Computed values

When cubic BAs (space group F-43m) (in tension along [210], other stresses relaxed) is calculated with r2SCAN meta-GGA, the ε_trans (⊥ load, ⊥ [001]) at ε_axial = +1% is -0.1 %, the ε_trans (⊥ load, ⊥ [001]) at ε_axial = +2.5% is -0.2 %, the ε_trans (⊥ load, ⊥ [001]) at ε_axial = +5% is -0.3 %, the ε_trans (⊥ load, ⊥ [001]) at ε_axial = +7.5% is -0.4 %, the ε_trans (⊥ load, ⊥ [001]) at ε_axial = +10% is -0.4 % and the ε_trans (⊥ load, ⊥ [001]) at ε_axial = +12.5% is -0.4 %.
When rhombohedral GeTe (space group R3m) (polar rhombohedral structure, in compression along [0001], other stresses relaxed) is calculated with r2SCAN meta-GGA (remark: past the first instability in r2SCAN), the transverse strain ε⊥ orthogonal to [2-1-10] and the load under an applied compressive strain of 8% is 1.5 %, the transverse strain ε⊥ orthogonal to [2-1-10] and the load under an applied compressive strain of 10% is 2.0 %, the transverse strain ε⊥ orthogonal to [2-1-10] and the load under an applied compressive strain of 12% is 2.6 %, the transverse strain ε⊥ orthogonal to [2-1-10] and the load under an applied compressive strain of 14% is 3.3 %, the transverse strain ε⊥ orthogonal to [2-1-10] and the load under an applied compressive strain of 16% is 4.1 % and the transverse strain ε⊥ orthogonal to [2-1-10] and the load under an applied compressive strain of 18% is 5.0 %.
When tetragonal Ti2N (space group P4_2/mnm) (anti-rutile-type structure, in tension along [100], other stresses relaxed) is calculated with r2SCAN meta-GGA, the transverse strain ε_[010] under an applied tensile strain of 1% is -0.6 %, the transverse strain ε_[010] under an applied tensile strain of 2.5% is -1.5 %, the transverse strain ε_[010] under an applied tensile strain of 5% is -2.7 %, the transverse strain ε_[010] under an applied tensile strain of 7.5% is -3.7 %, the transverse strain ε_[010] under an applied tensile strain of 10% is -4.5 % and the transverse strain ε_[010] under an applied tensile strain of 12.5% is -5.1 %.
We ran r2SCAN meta-GGA on an ordered alloy with Se on 1 of 8 As sites in GaAs (space group F-43m) (neutral Ga8As7Se cell of symmetry F-43m, in tension along [111], other stresses relaxed) and found that its ε_trans (⊥ load, ⊥ [1-10]) at ε_axial = +13.2% is -2.1 %, its ε_trans (⊥ load, ⊥ [1-10]) at ε_axial = +13.8% is -2.1 %, its ε_trans (⊥ load, ⊥ [1-10]) at ε_axial = +14.4% is -2.1 % and its ε_trans (⊥ load, ⊥ [1-10]) at ε_axial = +15% is -2.1 %.
When cubic HfN (space group Fm-3m) (in tension along [111], other stresses relaxed) is calculated with r2SCAN meta-GGA (remark: past the first instability in r2SCAN), the ε_trans (⊥ load, ⊥ [1-10]) at ε_axial = +50% is -4.6 %.
When an ordered alloy with Si on 1 of 32 Ge sites in Ge (space group Fd-3m) (neutral Ge31Si cell of symmetry I-43m, in tension along [111], other stresses relaxed) is calculated with r2SCAN meta-GGA, the transverse strain ε_[1-10] under an applied tensile strain of 1% is -0.1 %, the transverse strain ε_[1-10] under an applied tensile strain of 2.5% is -0.4 %, the transverse strain ε_[1-10] under an applied tensile strain of 5% is -0.6 %, the transverse strain ε_[1-10] under an applied tensile strain of 7.5% is -0.8 %, the transverse strain ε_[1-10] under an applied tensile strain of 10% is -1.0 % and the transverse strain ε_[1-10] under an applied tensile strain of 12.5% is -1.1 %.
We ran r2SCAN meta-GGA on an ordered alloy formed by replacing 1 out of every 8 In atoms with B in InP (space group F-43m) (neutral In7BP8 cell of symmetry F-43m, in tension along [111], other stresses relaxed) (remark: the structure may change to another form before the highest stress) and found that its ε_trans (⊥ load, ⊥ [1-10]) at ε_axial = +5.3% is -0.9 %, its ε_trans (⊥ load, ⊥ [1-10]) at ε_axial = +7.8% is -1.2 %, its ε_trans (⊥ load, ⊥ [1-10]) at ε_axial = +10.3% is -1.5 %, its ε_trans (⊥ load, ⊥ [1-10]) at ε_axial = +12.8% is -1.7 %, its ε_trans (⊥ load, ⊥ [1-10]) at ε_axial = +15.3% is -1.9 % and its ε_trans (⊥ load, ⊥ [1-10]) at ε_axial = +17.8% is -2.1 %.
We ran r2SCAN meta-GGA on cubic BaSnO3 (space group Pm-3m) (cubic perovskite structure, in tension along [111], other stresses relaxed) (remark: past the first instability in r2SCAN) and found that its ε_trans (⊥ load, ⊥ [1-10]) at ε_axial = +12.5% is -2.3 %, its ε_trans (⊥ load, ⊥ [1-10]) at ε_axial = +15% is -2.6 %, its ε_trans (⊥ load, ⊥ [1-10]) at ε_axial = +17.5% is -2.9 %, its ε_trans (⊥ load, ⊥ [1-10]) at ε_axial = +20% is -3.2 %, its ε_trans (⊥ load, ⊥ [1-10]) at ε_axial = +22.5% is -3.4 % and its ε_trans (⊥ load, ⊥ [1-10]) at ε_axial = +25% is -3.6 %.
When tetragonal SnO2 (space group P4_2/mnm) (rutile-type structure, in tension along [110], other stresses relaxed) is calculated with r2SCAN meta-GGA (remark: past the first instability in r2SCAN), the ε_trans (⊥ load, ⊥ [001]) at ε_axial = +10% is 1.3 %, the ε_trans (⊥ load, ⊥ [001]) at ε_axial = +12.5% is 1.7 %, the ε_trans (⊥ load, ⊥ [001]) at ε_axial = +15% is 2.1 %, the ε_trans (⊥ load, ⊥ [001]) at ε_axial = +17.5% is 2.6 % and the ε_trans (⊥ load, ⊥ [001]) at ε_axial = +20% is 3.0 %.
When NbC (space group Fm-3m) (in tension along [111], other stresses relaxed) is calculated with r2SCAN meta-GGA (remark: past the first instability in r2SCAN), the transverse strain ε_[1-10] under an applied tensile strain of 27.5% is -5.2 %, the transverse strain ε_[1-10] under an applied tensile strain of 30% is -5.8 %, the transverse strain ε_[1-10] under an applied tensile strain of 32.5% is -6.4 %, the transverse strain ε_[1-10] under an applied tensile strain of 35% is -7.0 %, the transverse strain ε_[1-10] under an applied tensile strain of 37.5% is -7.7 % and the transverse strain ε_[1-10] under an applied tensile strain of 40% is -8.6 %.
We ran r2SCAN meta-GGA on tetragonal SiO2 (space group P4_2/mnm) (rutile-type structure, in tension along [001], other stresses relaxed) and found that its transverse strain ε_[100] under an applied tensile strain of 1% is -0.3 %, its transverse strain ε_[100] under an applied tensile strain of 2.5% is -0.7 %, its transverse strain ε_[100] under an applied tensile strain of 5% is -1.4 %, its transverse strain ε_[100] under an applied tensile strain of 7.5% is -2.0 %, its transverse strain ε_[100] under an applied tensile strain of 10% is -2.6 % and its transverse strain ε_[100] under an applied tensile strain of 12.5% is -3.1 %.
We ran r2SCAN meta-GGA on hexagonal InN (space group P6_3mc) (wurtzite structure, in tension along [0001], other stresses relaxed) and found that its ε_trans (⊥ load, ⊥ [2-1-10]) at ε_axial = +15% is -2.4 %, its ε_trans (⊥ load, ⊥ [2-1-10]) at ε_axial = +16.3% is -2.3 %, its ε_trans (⊥ load, ⊥ [2-1-10]) at ε_axial = +16.9% is -2.3 %, its ε_trans (⊥ load, ⊥ [2-1-10]) at ε_axial = +17.5% is -2.3 %, its ε_trans (⊥ load, ⊥ [2-1-10]) at ε_axial = +18.1% is -2.2 % and its ε_trans (⊥ load, ⊥ [2-1-10]) at ε_axial = +18.8% is -2.1 %.
We ran r2SCAN meta-GGA on TaN (space group P-62m) (ε-phase structure, in tension along [2-1-10], other stresses relaxed) and found that its ε_trans (⊥ load, ⊥ [0001]) at ε_axial = +15% is -4.2 %, its ε_trans (⊥ load, ⊥ [0001]) at ε_axial = +17.5% is -4.7 %, its ε_trans (⊥ load, ⊥ [0001]) at ε_axial = +19% is -5.0 %, its ε_trans (⊥ load, ⊥ [0001]) at ε_axial = +19.6% is -5.1 %, its ε_trans (⊥ load, ⊥ [0001]) at ε_axial = +20% is -5.1 % and its ε_trans (⊥ load, ⊥ [0001]) at ε_axial = +20.6% is -5.3 %.
When tetragonal TiAl3 (space group I4/mmm) (D022 structure, in tension along [100], other stresses relaxed) is calculated with r2SCAN meta-GGA, the ε_trans (⊥ load, ⊥ [010]) at ε_axial = +13.1% is 1.0 %, the ε_trans (⊥ load, ⊥ [010]) at ε_axial = +13.8% is 3.8 % and the ε_trans (⊥ load, ⊥ [010]) at ε_axial = +15% is 5.0 %.
When tetragonal Mo5Si3 (space group I4/mcm) (W5Si3-type structure, in tension along [110], other stresses relaxed) is calculated with r2SCAN meta-GGA, the ε_trans (⊥ load, ⊥ [001]) at ε_axial = +1% is -0.3 %, the ε_trans (⊥ load, ⊥ [001]) at ε_axial = +2.5% is -0.7 %, the ε_trans (⊥ load, ⊥ [001]) at ε_axial = +5% is -1.3 %, the ε_trans (⊥ load, ⊥ [001]) at ε_axial = +7.5% is -2.0 % and the ε_trans (⊥ load, ⊥ [001]) at ε_axial = +10% is -2.7 %.
We ran r2SCAN meta-GGA on an ordered alloy formed by replacing 1 out of every 16 Mo atoms with P in Mo (space group Im-3m) (neutral Mo15P cell of symmetry Pm-3m, in tension along [100], other stresses relaxed) and found that its ε_trans (⊥ load, ⊥ [010]) at ε_axial = +1% is -0.3 %, its ε_trans (⊥ load, ⊥ [010]) at ε_axial = +2.5% is -0.7 %, its ε_trans (⊥ load, ⊥ [010]) at ε_axial = +5% is -1.4 %, its ε_trans (⊥ load, ⊥ [010]) at ε_axial = +7.5% is -2.2 %, its ε_trans (⊥ load, ⊥ [010]) at ε_axial = +10% is -2.9 % and its ε_trans (⊥ load, ⊥ [010]) at ε_axial = +12.5% is -3.7 %.
We ran r2SCAN meta-GGA on hexagonal NbSi2 (space group P6_222) (C40 structure, in tension along [2-1-10], other stresses relaxed) and found that its transverse strain ε_[0001] under an applied tensile strain of 15% is -2.3 %, its transverse strain ε_[0001] under an applied tensile strain of 17.5% is -2.8 %, its transverse strain ε_[0001] under an applied tensile strain of 20% is -3.5 % and its transverse strain ε_[0001] under an applied tensile strain of 22.5% is -4.3 %.
When cubic Ag (space group Fm-3m) (in tension along [100], other stresses relaxed) is calculated with r2SCAN meta-GGA (remark: past the first instability in r2SCAN), the transverse strain ε_[010] under an applied tensile strain of 42.5% is -7.0 %.
We ran r2SCAN meta-GGA on hexagonal WC (space group P-6m2) (WC-type structure, under a constant hydrostatic tension of 2 GPa, in tension along [2-1-10], other stresses relaxed, stress and strain counted from the hydrostatic state) and found that its ε_trans (⊥ load, ⊥ [0001]) at ε_axial = +30% is -11.1 %.
We ran r2SCAN meta-GGA on Au (space group Fm-3m) (in tension along [111], other stresses relaxed) (remark: past the first instability in r2SCAN) and found that its transverse strain ε_[1-10] under an applied tensile strain of 5% is -1.8 %.
We ran r2SCAN meta-GGA on hexagonal CdSe (space group P6_3mc) (wurtzite structure, in tension along [2-1-10], other stresses relaxed) and found that its transverse strain ε_[0001] under an applied tensile strain of 1% is -0.2 %, its transverse strain ε_[0001] under an applied tensile strain of 2.5% is -0.6 %, its transverse strain ε_[0001] under an applied tensile strain of 5% is -1.3 %, its transverse strain ε_[0001] under an applied tensile strain of 7.5% is -1.9 %, its transverse strain ε_[0001] under an applied tensile strain of 10% is -2.7 % and its transverse strain ε_[0001] under an applied tensile strain of 12.5% is -3.6 %.
When cubic NbN (space group Fm-3m) (under a constant hydrostatic tension of 2 GPa, in tension along [111], other stresses relaxed, stress and strain counted from the hydrostatic state) is calculated with r2SCAN meta-GGA (remark: in r2SCAN the structure is unstable, or nearly so, even before it's strained), the ε_trans (⊥ load, ⊥ [1-10]) at ε_axial = +60% is -9.1 %.
We ran r2SCAN meta-GGA on cubic BaF2 (space group Fm-3m) (fluorite-type structure, in tension along [100], other stresses relaxed) and found that its ε_trans (⊥ load, ⊥ [010]) at ε_axial = +15% is -4.2 %.
When hexagonal TiSi2 (space group P6_222) (C40 structure, in tension along [0001], other stresses relaxed) is calculated with r2SCAN meta-GGA, the ε_trans (⊥ load, ⊥ [2-1-10]) at ε_axial = +1% is -0.1 %, the ε_trans (⊥ load, ⊥ [2-1-10]) at ε_axial = +2.5% is -0.2 %, the ε_trans (⊥ load, ⊥ [2-1-10]) at ε_axial = +5% is -0.4 %, the ε_trans (⊥ load, ⊥ [2-1-10]) at ε_axial = +7.5% is -0.5 % and the ε_trans (⊥ load, ⊥ [2-1-10]) at ε_axial = +10% is -0.7 %.
When PtAl2 (space group Fm-3m) (fluorite-type structure, under a constant hydrostatic pressure of 8 GPa, in tension along [111], other stresses relaxed, stress and strain counted from the hydrostatic state) is calculated with r2SCAN meta-GGA (remark: past the first instability in r2SCAN), the transverse strain ε_[1-10] under an applied tensile strain of 22.5% is -7.8 %, the transverse strain ε_[1-10] under an applied tensile strain of 25% is -8.3 %, the transverse strain ε_[1-10] under an applied tensile strain of 27.5% is -8.8 %, the transverse strain ε_[1-10] under an applied tensile strain of 30% is -9.3 %, the transverse strain ε_[1-10] under an applied tensile strain of 32.5% is -9.7 % and the transverse strain ε_[1-10] under an applied tensile strain of 35% is -10.2 %.
When cubic W (space group Pm-3n) (A15 structure, in tension along [100], other stresses relaxed) is calculated with r2SCAN meta-GGA, the transverse strain ε_[010] under an applied tensile strain of 1% is -0.2 %, the transverse strain ε_[010] under an applied tensile strain of 2.5% is -0.5 %, the transverse strain ε_[010] under an applied tensile strain of 5% is -0.9 %, the transverse strain ε_[010] under an applied tensile strain of 7.5% is -1.4 %, the transverse strain ε_[010] under an applied tensile strain of 10% is -1.8 % and the transverse strain ε_[010] under an applied tensile strain of 12.5% is -2.4 %.
When an ordered alloy with Hf on 1 of 8 Ti sites in TiN (space group Fm-3m) (neutral Ti7HfN8 cell of symmetry Fm-3m, in tension along [100], other stresses relaxed) is calculated with r2SCAN meta-GGA, the ε_trans (⊥ load, ⊥ [010]) at ε_axial = +1% is -0.2 %, the ε_trans (⊥ load, ⊥ [010]) at ε_axial = +2.5% is -0.4 %, the ε_trans (⊥ load, ⊥ [010]) at ε_axial = +5% is -0.8 %, the ε_trans (⊥ load, ⊥ [010]) at ε_axial = +7.5% is -1.1 %, the ε_trans (⊥ load, ⊥ [010]) at ε_axial = +10% is -1.4 % and the ε_trans (⊥ load, ⊥ [010]) at ε_axial = +12.5% is -1.8 %.
We ran r2SCAN meta-GGA on cubic InAs (space group F-43m) (under a constant hydrostatic tension of 2 GPa, in tension along [100], other stresses relaxed, stress and strain counted from the hydrostatic state) and found that its transverse strain ε_[010] under an applied tensile strain of 15% is -3.6 %, its transverse strain ε_[010] under an applied tensile strain of 17.5% is -4.0 %, its transverse strain ε_[010] under an applied tensile strain of 20% is -4.3 %, its transverse strain ε_[010] under an applied tensile strain of 22.5% is -4.7 %, its transverse strain ε_[010] under an applied tensile strain of 25% is -5.0 % and its transverse strain ε_[010] under an applied tensile strain of 27.5% is -5.3 %.